Relaxed structures from a DFT study of these cases, among others:
- the reaction HF(g) → HF(surface, split or whole) on GaN(10-10), with one NH2 on each top Ga and one H on each top N, after adsorbing 1.0 HF per nm²
- the removal of one surface atom as NH3(g) on GaN(10-10), with one NH2 on each top Ga and one H on each top N, after adsorbing 1.0 HF per nm²
- the reaction HF(g) → HF(surface, split or whole) on GaN(10-10), with one NH2 on each top Ga and one H on each top N, after adsorbing 2.0 HF per nm²
- the removal of one surface atom as NH3(g) on GaN(10-10), with one NH2 on each top Ga and one H on each top N, after adsorbing 2.0 HF per nm²
- the reaction HF(g) → HF(surface, split or whole) on GaN(10-10), with one NH2 on each top Ga and one H on each top N, after adsorbing 4.1 HF per nm²
- the removal of one surface atom as GaF3(g) on GaN(10-10), with one NH2 on each top Ga and one H on each top N, after adsorbing 4.1 HF per nm²
- the removal of one surface atom as NH3(g) on GaN(10-10), with one NH2 on each top Ga and one H on each top N, after adsorbing 4.1 HF per nm²
- the reaction HF(g) → HF(surface, split or whole) on GaN(10-10), with one NH2 on each top Ga and one H on each top N, after adsorbing 6.1 HF per nm²

They can include metastable forms and reference structures, such as a clean host or a free molecule. Learned potentials proposed many of the starting structures, and made any amorphous part.

The surface at one coverage (FGa48H37N60), relaxed in r2SCAN+rVV10 with the first 72 atoms held:
146
Lattice="10.8451 0 0 -4.9375 9.0948 0 0 0 34" pbc="T T F"
H 2.153 0.94 2
H 4.947 2.454 2.001
H 7.739 3.969 2
H -0.313 5.485 2.001
H 2.476 7.003 2
H 5.271 8.517 2.001
H 4.32 0.944 2.148
H 7.113 2.458 2.148
H -0.94 3.975 2.149
H 1.854 5.49 2.149
H 4.644 7.007 2.148
H -3.407 8.523 2.148
N 1.445 0.383 2.471
N 4.237 1.899 2.471
N 7.03 3.414 2.471
N -1.023 4.93 2.472
N 1.769 6.446 2.472
N 4.561 7.962 2.471
H 8.385 1.216 3.479
H 0.332 2.733 3.479
H 3.125 4.248 3.479
H 5.918 5.764 3.479
H -2.135 7.279 3.479
H 0.656 8.796 3.479
Ga 1.394 0.711 4.309
Ga 4.186 2.227 4.309
Ga 6.979 3.743 4.309
Ga -1.074 5.258 4.31
Ga 1.718 6.775 4.31
Ga 4.51 8.29 4.309
N 8.537 0.934 4.448
N 0.484 2.45 4.448
N 3.276 3.966 4.448
N 6.068 5.481 4.448
N -1.985 6.997 4.448
N 0.807 8.513 4.448
Ga 6.809 0.778 5.312
N 3.084 0.95 5.274
Ga -1.244 2.294 5.312
N 5.876 2.466 5.274
Ga 1.548 3.81 5.312
N 8.668 3.982 5.274
Ga 4.341 5.326 5.312
N 0.615 5.498 5.275
Ga -3.712 6.841 5.312
N 3.407 7.013 5.274
Ga -0.92 8.357 5.312
N 6.199 8.529 5.274
N 7.122 0.198 7.128
Ga 2.79 1.514 7.105
N -0.93 1.714 7.127
Ga 5.582 3.03 7.106
N 1.862 3.23 7.127
Ga 8.374 4.546 7.106
N 4.654 4.745 7.127
Ga 0.321 6.062 7.106
N -3.399 6.261 7.127
Ga 3.113 7.577 7.106
N -0.607 7.777 7.128
Ga 5.905 9.093 7.105
Ga 5.421 0.001 8.048
N 1.697 0.198 8.031
Ga 8.213 1.517 8.047
N 4.489 1.714 8.031
Ga 0.16 3.033 8.048
N 7.282 3.229 8.032
Ga 2.952 4.549 8.048
N -0.771 4.745 8.032
Ga 5.745 6.064 8.048
N 2.021 6.261 8.031
Ga -2.309 7.58 8.048
N 4.813 7.777 8.031
Ga 1.395 0.756 9.863
N 8.517 0.957 9.875
Ga 4.185 2.275 9.864
N 0.468 2.472 9.875
Ga 6.981 3.792 9.867
N 3.256 3.988 9.878
Ga -1.076 5.307 9.867
N 6.05 5.504 9.879
Ga 1.716 6.819 9.864
N -2.005 7.02 9.88
Ga 4.511 8.337 9.861
N 0.784 8.532 9.877
Ga 6.811 0.755 10.787
N 3.096 0.953 10.782
Ga -1.232 2.279 10.787
N 5.888 2.473 10.786
Ga 1.555 3.792 10.803
N -2.167 3.991 10.801
Ga 4.35 5.305 10.802
N 0.623 5.504 10.788
Ga 7.144 6.816 10.81
N 3.42 7.019 10.778
Ga -0.912 8.332 10.811
N 6.211 8.53 10.782
Ga 10.838 0.007 12.6
N 7.119 0.188 12.615
Ga 2.775 1.533 12.598
N 9.916 1.708 12.612
Ga 5.571 3.057 12.606
N 1.853 3.229 12.628
Ga -2.475 4.576 12.632
N 4.652 4.752 12.631
Ga 0.319 6.073 12.617
N -3.397 6.27 12.643
Ga 3.11 7.585 12.599
N -0.605 7.774 12.645
N 1.705 0.181 13.479
Ga 8.219 1.503 13.485
N 4.505 1.682 13.463
N 7.296 3.199 13.497
N -0.749 4.715 13.494
N 2.049 6.229 13.469
N 4.824 7.755 13.486
Ga 0.175 2.986 13.593
Ga 2.973 4.502 13.594
Ga 5.767 6.028 13.611
Ga -2.291 7.567 13.615
Ga 0.51 9.058 13.595
H 1.511 0.573 14.409
H 4.329 2.015 14.413
H 7.083 3.543 14.443
H 1.858 6.578 14.412
H 4.636 8.1 14.43
H -0.834 4.994 14.477
F 8.54 0.909 15.168
N 0.456 2.296 15.322
N 6.099 5.369 15.335
N 3.171 4.006 15.394
N -2.144 7.084 15.418
N 0.931 8.546 15.356
H -0.364 1.762 15.605
H 2.696 3.142 15.636
H 4.129 3.955 15.722
H 6.961 5.805 15.675
H -1.261 6.679 15.711
H 1.734 9.069 15.701
H 0.538 3.042 16.006
H 5.376 5.596 16.01
H 0.165 8.707 16.001
H -2.38 7.821 16.072
H 1.537 5.107 16.289
H 0.831 6.575 16.279
N 0.633 5.578 16.388
H 0.33 5.439 17.346

The surface at one coverage (F2Ga48H38N60), relaxed in r2SCAN+rVV10 with the first 72 atoms held:
148
Lattice="10.8451 0 0 -4.9375 9.0948 0 0 0 34" pbc="T T F"
H 2.153 0.94 2
H 4.947 2.454 2.001
H 7.739 3.969 2
H -0.313 5.485 2.001
H 2.476 7.003 2
H 5.271 8.517 2.001
H 4.32 0.944 2.148
H 7.113 2.458 2.148
H -0.94 3.975 2.149
H 1.854 5.49 2.149
H 4.644 7.007 2.148
H -3.407 8.523 2.148
N 1.445 0.383 2.471
N 4.237 1.899 2.471
N 7.03 3.414 2.471
N -1.023 4.93 2.472
N 1.769 6.446 2.472
N 4.561 7.962 2.471
H 8.385 1.216 3.479
H 0.332 2.733 3.479
H 3.125 4.248 3.479
H 5.918 5.764 3.479
H -2.135 7.279 3.479
H 0.656 8.796 3.479
Ga 1.394 0.711 4.309
Ga 4.186 2.227 4.309
Ga 6.979 3.743 4.309
Ga -1.074 5.258 4.31
Ga 1.718 6.775 4.31
Ga 4.51 8.29 4.309
N 8.537 0.934 4.448
N 0.484 2.45 4.448
N 3.276 3.966 4.448
N 6.068 5.481 4.448
N -1.985 6.997 4.448
N 0.807 8.513 4.448
Ga 6.809 0.778 5.312
N 3.084 0.95 5.274
Ga -1.244 2.294 5.312
N 5.876 2.466 5.274
Ga 1.548 3.81 5.312
N 8.668 3.982 5.274
Ga 4.341 5.326 5.312
N 0.615 5.498 5.275
Ga -3.712 6.841 5.312
N 3.407 7.013 5.274
Ga -0.92 8.357 5.312
N 6.199 8.529 5.274
N 7.122 0.198 7.128
Ga 2.79 1.514 7.105
N -0.93 1.714 7.127
Ga 5.582 3.03 7.106
N 1.862 3.23 7.127
Ga 8.374 4.546 7.106
N 4.654 4.745 7.127
Ga 0.321 6.062 7.106
N -3.399 6.261 7.127
Ga 3.113 7.577 7.106
N -0.607 7.777 7.128
Ga 5.905 9.093 7.105
Ga 5.421 0.001 8.048
N 1.697 0.198 8.031
Ga 8.213 1.517 8.047
N 4.489 1.714 8.031
Ga 0.16 3.033 8.048
N 7.282 3.229 8.032
Ga 2.952 4.549 8.048
N -0.771 4.745 8.032
Ga 5.745 6.064 8.048
N 2.021 6.261 8.031
Ga -2.309 7.58 8.048
N 4.813 7.777 8.031
Ga 1.397 0.759 9.866
N 8.517 0.956 9.876
Ga 4.184 2.272 9.866
N 0.471 2.474 9.878
Ga 6.978 3.79 9.864
N 3.251 3.984 9.878
Ga -1.071 5.306 9.866
N 6.049 5.503 9.876
Ga 1.715 6.819 9.866
N -1.998 7.022 9.878
Ga 4.509 8.337 9.864
N 0.783 8.532 9.878
Ga 6.811 0.753 10.789
N 3.094 0.957 10.789
Ga -1.228 2.276 10.787
N 5.889 2.471 10.786
Ga 1.556 3.791 10.82
N 8.678 3.985 10.787
Ga 4.342 5.301 10.789
N 0.625 5.505 10.79
Ga -3.697 6.823 10.788
N 3.42 7.019 10.786
Ga -0.912 8.338 10.82
N 6.209 8.532 10.787
Ga 0 0.018 12.608
N 7.116 0.192 12.617
Ga 2.784 1.534 12.618
N -0.925 1.713 12.617
Ga 5.563 3.038 12.609
Ga -2.469 4.565 12.608
N 4.647 4.739 12.618
Ga 0.315 6.082 12.618
N -3.393 6.261 12.618
Ga 3.094 7.585 12.609
N -0.61 7.781 12.65
N 1.858 3.233 12.65
N 1.713 0.17 13.476
Ga 8.22 1.5 13.482
N 4.508 1.681 13.482
N 7.295 3.204 13.492
N -0.756 4.717 13.477
Ga 5.752 6.048 13.483
N 2.04 6.228 13.484
N 4.826 7.752 13.492
Ga 0.175 2.995 13.616
Ga 2.972 4.512 13.622
Ga -2.293 7.543 13.616
Ga 0.504 9.06 13.622
H 1.546 0.518 14.426
H 4.294 2.072 14.411
H -0.922 5.063 14.427
H 1.825 6.619 14.412
H 7.123 3.515 14.451
H 4.655 8.063 14.451
F 8.525 0.94 15.175
F 6.055 5.486 15.175
N 3.456 3.875 15.32
N 0.986 8.424 15.319
N 0.413 2.371 15.371
N -2.051 6.924 15.372
H -0.432 1.887 15.669
H 4.2 4.444 15.715
H -2.893 6.434 15.671
H 1.729 8.993 15.717
H 0.503 3.183 15.983
H 2.678 3.897 15.972
H -1.968 7.738 15.982
H 0.207 8.444 15.971
H -0.374 5.876 16.344
H 2.078 1.304 16.372
H 3.641 1.62 16.591
H 1.189 6.146 16.629
N 2.961 0.869 16.656
N 0.486 5.413 16.654
H 2.872 0.647 17.643
H 0.351 5.178 17.632

The surface at one coverage (F4Ga48H40N60), relaxed in r2SCAN+rVV10 with the first 72 atoms held:
152
Lattice="10.8451 0 0 -4.9375 9.0948 0 0 0 34" pbc="T T F"
H 2.153 0.94 2
H 4.947 2.454 2.001
H 7.739 3.969 2
H -0.313 5.485 2.001
H 2.476 7.003 2
H 5.271 8.517 2.001
H 4.32 0.944 2.148
H 7.113 2.458 2.148
H -0.94 3.975 2.149
H 1.854 5.49 2.149
H 4.644 7.007 2.148
H -3.407 8.523 2.148
N 1.445 0.383 2.471
N 4.237 1.899 2.471
N 7.03 3.414 2.471
N -1.023 4.93 2.472
N 1.769 6.446 2.472
N 4.561 7.962 2.471
H 8.385 1.216 3.479
H 0.332 2.733 3.479
H 3.125 4.248 3.479
H 5.918 5.764 3.479
H -2.135 7.279 3.479
H 0.656 8.796 3.479
Ga 1.394 0.711 4.309
Ga 4.186 2.227 4.309
Ga 6.979 3.743 4.309
Ga -1.074 5.258 4.31
Ga 1.718 6.775 4.31
Ga 4.51 8.29 4.309
N 8.537 0.934 4.448
N 0.484 2.45 4.448
N 3.276 3.966 4.448
N 6.068 5.481 4.448
N -1.985 6.997 4.448
N 0.807 8.513 4.448
Ga 6.809 0.778 5.312
N 3.084 0.95 5.274
Ga -1.244 2.294 5.312
N 5.876 2.466 5.274
Ga 1.548 3.81 5.312
N 8.668 3.982 5.274
Ga 4.341 5.326 5.312
N 0.615 5.498 5.275
Ga -3.712 6.841 5.312
N 3.407 7.013 5.274
Ga -0.92 8.357 5.312
N 6.199 8.529 5.274
N 7.122 0.198 7.128
Ga 2.79 1.514 7.105
N -0.93 1.714 7.127
Ga 5.582 3.03 7.106
N 1.862 3.23 7.127
Ga 8.374 4.546 7.106
N 4.654 4.745 7.127
Ga 0.321 6.062 7.106
N -3.399 6.261 7.127
Ga 3.113 7.577 7.106
N -0.607 7.777 7.128
Ga 5.905 9.093 7.105
Ga 5.421 0.001 8.048
N 1.697 0.198 8.031
Ga 8.213 1.517 8.047
N 4.489 1.714 8.031
Ga 0.16 3.033 8.048
N 7.282 3.229 8.032
Ga 2.952 4.549 8.048
N -0.771 4.745 8.032
Ga 5.745 6.064 8.048
N 2.021 6.261 8.031
Ga -2.309 7.58 8.048
N 4.813 7.777 8.031
Ga 1.394 0.763 9.866
N 8.527 0.955 9.876
Ga 4.184 2.272 9.865
N 0.465 2.478 9.885
Ga 6.978 3.793 9.863
N 3.262 3.987 9.878
Ga -1.081 5.303 9.865
N 6.05 5.506 9.878
Ga 1.718 6.818 9.86
N -2.014 7.017 9.878
Ga 4.515 8.331 9.866
N 0.786 8.533 9.874
Ga 6.826 0.756 10.778
N 3.088 0.965 10.802
Ga 9.605 2.28 10.8
N 5.891 2.462 10.776
Ga 1.57 3.794 10.808
N 8.67 3.99 10.799
Ga 4.36 5.294 10.811
N 0.626 5.5 10.772
Ga 7.135 6.819 10.823
N 3.42 7.007 10.782
Ga -0.926 8.341 10.783
N -4.633 8.541 10.787
Ga 0.003 0.017 12.608
N 7.138 0.191 12.606
Ga 2.776 1.552 12.635
N -0.931 1.719 12.642
Ga 5.589 3.037 12.597
Ga 8.325 4.584 12.624
N 4.681 4.722 12.634
Ga 0.306 6.079 12.583
Ga 3.105 7.576 12.599
N -0.615 7.771 12.601
N 1.878 3.266 12.651
N 7.406 6.272 12.654
N 1.721 0.17 13.498
N 4.52 1.672 13.476
Ga 0.166 3.046 13.495
N 7.296 3.198 13.49
N -0.772 4.732 13.46
N 1.999 6.236 13.485
N 4.816 7.793 13.466
Ga 0.496 9.072 13.462
Ga 8.221 1.477 13.592
Ga -2.287 7.519 13.606
Ga 3.045 4.586 13.693
Ga 5.671 6.058 13.689
H 4.368 1.977 14.439
H -0.943 5.128 14.393
H 1.847 6.606 14.426
H 4.587 8.129 14.405
H 1.536 0.39 14.48
H 7.044 3.443 14.456
F 4.14 5.638 14.997
F 2.919 3.427 15.158
F 0.845 8.561 15.168
F 6.631 6.036 15.264
N -1.662 6.998 15.31
N 8.459 0.876 15.368
N 0.341 2.636 15.425
H 7.608 0.387 15.645
H -0.885 7.579 15.615
H 0.326 1.633 15.665
H 1.262 2.999 15.698
H -0.419 3.117 15.948
H 8.53 1.669 16.001
H -2.401 7.063 15.998
H 4.723 3.465 16.094
H 6.34 7.879 16.094
N 5.715 3.515 16.326
H -1.776 5.077 16.311
H 5.186 9.03 16.264
H 7.986 3.876 16.449
H 5.885 4.513 16.43
N -4.654 8.85 16.371
N -1.896 4.124 16.667
H 5.817 3.078 17.235
H -4.439 8.901 17.361
H -1.838 4.182 17.678

The surface at one coverage (F6Ga48H42N60), relaxed in r2SCAN+rVV10 with the first 72 atoms held:
156
Lattice="10.8451 0 0 -4.9375 9.0948 0 0 0 34" pbc="T T F"
H 2.153 0.94 2
H 4.947 2.454 2.001
H 7.739 3.969 2
H -0.313 5.485 2.001
H 2.476 7.003 2
H 5.271 8.517 2.001
H 4.32 0.944 2.148
H 7.113 2.458 2.148
H -0.94 3.975 2.149
H 1.854 5.49 2.149
H 4.644 7.007 2.148
H -3.407 8.523 2.148
N 1.445 0.383 2.471
N 4.237 1.899 2.471
N 7.03 3.414 2.471
N -1.023 4.93 2.472
N 1.769 6.446 2.472
N 4.561 7.962 2.471
H 8.385 1.216 3.479
H 0.332 2.733 3.479
H 3.125 4.248 3.479
H 5.918 5.764 3.479
H -2.135 7.279 3.479
H 0.656 8.796 3.479
Ga 1.394 0.711 4.309
Ga 4.186 2.227 4.309
Ga 6.979 3.743 4.309
Ga -1.074 5.258 4.31
Ga 1.718 6.775 4.31
Ga 4.51 8.29 4.309
N 8.537 0.934 4.448
N 0.484 2.45 4.448
N 3.276 3.966 4.448
N 6.068 5.481 4.448
N -1.985 6.997 4.448
N 0.807 8.513 4.448
Ga 6.809 0.778 5.312
N 3.084 0.95 5.274
Ga -1.244 2.294 5.312
N 5.876 2.466 5.274
Ga 1.548 3.81 5.312
N 8.668 3.982 5.274
Ga 4.341 5.326 5.312
N 0.615 5.498 5.275
Ga -3.712 6.841 5.312
N 3.407 7.013 5.274
Ga -0.92 8.357 5.312
N 6.199 8.529 5.274
N 7.122 0.198 7.128
Ga 2.79 1.514 7.105
N -0.93 1.714 7.127
Ga 5.582 3.03 7.106
N 1.862 3.23 7.127
Ga 8.374 4.546 7.106
N 4.654 4.745 7.127
Ga 0.321 6.062 7.106
N -3.399 6.261 7.127
Ga 3.113 7.577 7.106
N -0.607 7.777 7.128
Ga 5.905 9.093 7.105
Ga 5.421 0.001 8.048
N 1.697 0.198 8.031
Ga 8.213 1.517 8.047
N 4.489 1.714 8.031
Ga 0.16 3.033 8.048
N 7.282 3.229 8.032
Ga 2.952 4.549 8.048
N -0.771 4.745 8.032
Ga 5.745 6.064 8.048
N 2.021 6.261 8.031
Ga -2.309 7.58 8.048
N 4.813 7.777 8.031
Ga 1.391 0.756 9.864
N 8.518 0.963 9.885
Ga 4.186 2.276 9.86
N 0.469 2.472 9.873
Ga 6.975 3.789 9.864
N 3.257 3.989 9.876
Ga -1.071 5.3 9.869
N 6.042 5.502 9.877
Ga 1.72 6.814 9.87
N -2.008 7.013 9.879
Ga 4.51 8.344 9.865
N 0.796 8.533 9.879
Ga 6.817 0.763 10.801
N 3.103 0.939 10.77
Ga -1.224 2.287 10.806
N 5.881 2.472 10.786
Ga 1.561 3.785 10.805
N 8.673 3.99 10.779
Ga 4.338 5.31 10.809
N 0.627 5.5 10.799
Ga 7.128 6.819 10.79
N 3.419 7.03 10.78
Ga -0.904 8.325 10.776
N 6.207 8.538 10.799
Ga -0.019 0.052 12.623
Ga 2.787 1.529 12.58
N -0.913 1.751 12.635
Ga 5.546 3.081 12.604
N 1.883 3.2 12.611
Ga 8.372 4.549 12.61
N 4.622 4.766 12.637
Ga 0.325 6.039 12.645
N 7.431 6.249 12.63
Ga 3.119 7.58 12.612
N -0.596 7.758 12.62
N 7.122 0.19 12.657
N 7.271 3.213 13.45
N 1.726 0.17 13.46
Ga 8.233 1.537 13.498
N 4.504 1.687 13.456
N -0.784 4.712 13.488
N 2.056 6.247 13.471
Ga -2.311 7.57 13.46
N 4.838 7.767 13.488
Ga 0.474 9.084 13.525
Ga 5.73 6.035 13.557
Ga 0.261 3.071 13.691
Ga 2.887 4.487 13.69
H 1.545 0.486 14.416
H 4.348 2.036 14.405
H 1.985 6.572 14.441
H 7.131 3.4 14.461
H -0.963 4.919 14.498
H 4.567 7.988 14.452
F 1.397 4.143 14.995
F 0.228 1.895 15.123
F 3.944 3.957 15.095
F -2.075 7.208 15.23
N 8.449 1.227 15.419
N 6.182 5.748 15.442
N 0.452 8.618 15.429
H 9.433 1.42 15.635
H -0.276 7.918 15.589
H 8.217 0.245 15.684
H 6.456 4.767 15.682
H 6.986 6.33 15.683
F 2.919 7.776 15.671
H 1.386 8.241 15.713
H 7.851 1.925 15.909
H 5.127 0.364 16.013
H 5.407 5.934 16.137
F 6.953 3.29 16.183
N -1.276 4.532 16.342
H -0.489 3.969 16.645
H -2.149 4.059 16.573
H 3.824 2.38 16.659
H 5.442 2.478 16.816
N 4.643 1.846 16.934
H -1.25 5.406 16.853
H 3.673 4.978 17.05
H 3.475 6.601 16.963
N 4.079 5.864 17.331
H 4.549 1.634 17.92
H 4.091 5.91 18.341

The surface at one coverage (F8Ga48H44N60), relaxed in r2SCAN+rVV10 with the first 72 atoms held:
160
Lattice="10.8451 0 0 -4.9375 9.0948 0 0 0 34" pbc="T T F"
H 2.153 0.94 2
H 4.947 2.454 2.001
H 7.739 3.969 2
H -0.313 5.485 2.001
H 2.476 7.003 2
H 5.271 8.517 2.001
H 4.32 0.944 2.148
H 7.113 2.458 2.148
H -0.94 3.975 2.149
H 1.854 5.49 2.149
H 4.644 7.007 2.148
H -3.407 8.523 2.148
N 1.445 0.383 2.471
N 4.237 1.899 2.471
N 7.03 3.414 2.471
N -1.023 4.93 2.472
N 1.769 6.446 2.472
N 4.561 7.962 2.471
H 8.385 1.216 3.479
H 0.332 2.733 3.479
H 3.125 4.248 3.479
H 5.918 5.764 3.479
H -2.135 7.279 3.479
H 0.656 8.796 3.479
Ga 1.394 0.711 4.309
Ga 4.186 2.227 4.309
Ga 6.979 3.743 4.309
Ga -1.074 5.258 4.31
Ga 1.718 6.775 4.31
Ga 4.51 8.29 4.309
N 8.537 0.934 4.448
N 0.484 2.45 4.448
N 3.276 3.966 4.448
N 6.068 5.481 4.448
N -1.985 6.997 4.448
N 0.807 8.513 4.448
Ga 6.809 0.778 5.312
N 3.084 0.95 5.274
Ga -1.244 2.294 5.312
N 5.876 2.466 5.274
Ga 1.548 3.81 5.312
N 8.668 3.982 5.274
Ga 4.341 5.326 5.312
N 0.615 5.498 5.275
Ga -3.712 6.841 5.312
N 3.407 7.013 5.274
Ga -0.92 8.357 5.312
N 6.199 8.529 5.274
N 7.122 0.198 7.128
Ga 2.79 1.514 7.105
N -0.93 1.714 7.127
Ga 5.582 3.03 7.106
N 1.862 3.23 7.127
Ga 8.374 4.546 7.106
N 4.654 4.745 7.127
Ga 0.321 6.062 7.106
N -3.399 6.261 7.127
Ga 3.113 7.577 7.106
N -0.607 7.777 7.128
Ga 5.905 9.093 7.105
Ga 5.421 0.001 8.048
N 1.697 0.198 8.031
Ga 8.213 1.517 8.047
N 4.489 1.714 8.031
Ga 0.16 3.033 8.048
N 7.282 3.229 8.032
Ga 2.952 4.549 8.048
N -0.771 4.745 8.032
Ga 5.745 6.064 8.048
N 2.021 6.261 8.031
Ga -2.309 7.58 8.048
N 4.813 7.777 8.031
Ga 1.392 0.766 9.862
N 8.517 0.951 9.878
Ga 4.186 2.269 9.866
N 0.463 2.48 9.881
Ga 6.977 3.785 9.862
N 3.258 3.985 9.878
Ga -1.075 5.314 9.859
N 6.048 5.499 9.877
Ga 1.719 6.817 9.867
N -2.006 7.029 9.883
Ga 4.51 8.333 9.864
N 0.791 8.533 9.88
Ga 6.828 0.74 10.81
N 3.087 0.964 10.79
Ga 9.601 2.278 10.795
N 5.895 2.453 10.784
Ga 1.559 3.802 10.807
N -2.168 3.994 10.769
Ga 4.355 5.287 10.805
N 0.619 5.512 10.788
Ga 7.129 6.827 10.795
N 3.427 7.004 10.787
Ga -0.908 8.351 10.807
N -4.639 8.543 10.78
Ga 10.823 0.037 12.599
N 7.147 0.164 12.647
Ga 2.769 1.557 12.614
N 9.884 1.723 12.628
Ga 5.59 3.013 12.606
N 1.868 3.264 12.641
Ga -2.487 4.585 12.58
N 4.674 4.702 12.632
Ga 0.304 6.105 12.61
N 7.411 6.268 12.63
Ga 3.122 7.563 12.611
N -0.597 7.813 12.643
N 1.699 0.192 13.468
N 4.486 1.669 13.476
Ga 0.152 3.033 13.487
N 7.323 3.226 13.458
N -0.772 4.744 13.457
N 2.017 6.217 13.471
Ga -2.316 7.577 13.482
N 4.852 7.766 13.476
Ga 8.171 1.484 13.645
Ga 5.688 6.017 13.632
Ga 5.496 0.021 13.659
Ga 3.03 4.568 13.668
H 4.313 2.033 14.415
H 7.137 3.603 14.388
H -0.987 4.922 14.448
H 1.853 6.575 14.413
H 4.652 8.113 14.416
H 1.515 0.385 14.464
F 4.097 5.707 15.035
F 6.577 1.215 15.058
F 2.984 3.44 15.146
F 9.085 1 15.172
F 6.591 5.53 15.176
F 0.561 8.014 15.161
N 0.365 2.72 15.429
N -2.043 7.228 15.413
H -1.076 7.49 15.63
H 0.288 1.739 15.719
H 1.301 3.048 15.684
H -2.188 6.252 15.703
H -0.363 3.287 15.895
H -2.689 7.861 15.911
F -1.656 4.495 16.13
F 1.05 0.053 16.215
H 7.037 2.315 16.23
H 5.657 6.508 16.42
H 8.069 0.059 16.553
H 8.056 3.718 16.552
H 4.373 4.67 16.607
H 2.043 7.979 16.618
H 6.091 8.156 16.701
N 7.264 3.059 16.922
H 6.376 3.57 17.148
N 5.489 7.301 17.054
H 4.462 7.55 17.078
N 2.859 8.341 17.108
H 4.048 3.296 17.362
N 4.627 4.126 17.437
H 7.604 2.606 17.762
H 5.799 7.041 17.983
H 2.521 8.681 18.002
H 4.279 4.635 18.242
